DFT results

We ran r2SCAN meta-GGA on triclinic HfAlC (P-1) and found that its theoretical density is 8.81 g/cm³, its signed distance to the hull of all other phases (positive above) is 57 meV per atom, its crystal binding energy relative to isolated atoms is 6.54 eV/atom and its N(E_F) is 0.25 per eV per atom.
When tetragonal Co3MnSe4 (I-42m) is calculated with r2SCAN+rVV10, the theoretical density is 5.25 g/cm³, the signed distance to the hull of all other phases (positive above) is 40 meV per atom and the crystal binding energy relative to isolated atoms is 4.07 eV/atom.
When tetragonal BaLa3O3 (P4/nmm) is calculated with r2SCAN meta-GGA, the theoretical density is 6.13 g/cm³, the signed distance to the hull of all other phases (positive above) is 142 meV per atom, the crystal binding energy relative to isolated atoms is 5.68 eV/atom and the N(E_F) is 0.48 per eV per atom.
When monoclinic SrCaSc2O5 (P2_1/m) is calculated with r2SCAN meta-GGA, the theoretical density is 4.21 g/cm³, the signed distance to the hull of all other phases (positive above) is 40 meV per atom and the crystal binding energy relative to isolated atoms is 6.42 eV/atom.
We ran r2SCAN meta-GGA on triclinic Sr2Zn2TiN4 (P-1) and found that its theoretical density is 5.11 g/cm³, its signed distance to the hull of all other phases (positive above) is 12 meV per atom and its crystal binding energy relative to isolated atoms is 4.32 eV/atom.
We ran r2SCAN meta-GGA on orthorhombic Sr3WP4 (Pbca) and found that its theoretical density is 4.29 g/cm³, its signed distance to the hull of all other phases (positive above) is 32 meV per atom and its crystal binding energy relative to isolated atoms is 4.37 eV/atom.
We ran r2SCAN+U on triclinic Li5Ni6O9 (P1) and found that its theoretical density is 5.05 g/cm³ and its signed distance to the hull of all other phases (positive above) is 38 meV per atom.
When LaTiN2 (P4/nmm) is calculated with r2SCAN meta-GGA, the theoretical density is 6.21 g/cm³, the crystal binding energy relative to isolated atoms is 6.23 eV/atom and the N(E_F) is 0.33 per eV per atom.